Computed values

One impact of a neutral 50 eV Ar atom on F-terminated Si(100)-(2×1) (one F per dimer atom) (0° incidence (along the normal), aimed 0.1 Å from the top Si atom, passing an F 1.5 Å above the top at 0.59 Å and an Si at the top at 0.10 Å, slab temperature 0 K, depths from the uppermost host atom, positive into the slab) was studied in r2SCAN molecular dynamics (remark: one trajectory, not a mean), where its projectile depth in the 25.8 fs snapshot equals -1.61 Å, its projectile depth in the 34.4 fs snapshot equals -1.09 Å, its projectile depth in the 73.3 fs snapshot equals -0.36 Å, its projectile depth in the 114.2 fs snapshot equals -0.52 Å, its projectile depth in the 149.9 fs snapshot equals -1.10 Å and its projectile depth in the 203.9 fs snapshot equals -2.20 Å.